tetragonal ordered Zr0.5Ti0.5Fe (110) surface in P4/mmm, film thickness 8.5 Å by HSE12s => work function 4.34 eV
monoclinic CaScCuSe3 in P2_1/m, neutral scandium vacancy (V_Sc), 24-atom simulation cell by DFT (r2SCAN) => computed largest gap near EF 0.847 eV, computed HOMO-LUMO energy gap ΔEHL 0.000 eV
tetragonal MgZrGa2 in P4/mmm by DFT (LDA) => density of states within about 0.4 eV of the Fermi energy 0.322 states/eV per atom
hexagonal RhAl3 (0001) surface in P6_3/mmc, film thickness 3.9 Å by PET-MAD-S 1.6 (machine-learned potential) => E_surf 1.85 J/m²